Computed values

compound; space group; system; functional; surface energy σ [J/m^2]
Ca3Mg4; I4/mmm; (110) surface, 7.9 Å film; DFT (r2SCAN); 0.59